DFT results

With HSE, we obtain for a platinum substitutional adjacent to an antimony substitutional in c-Si (total magnetization (μB): 1 for q = 0, 0 for q = -1) (remark: the spin is unsure; such values missed their lab check) a full width at half maximum of the emission band at 0 K for hole capture at charge -1 of 0.11 eV.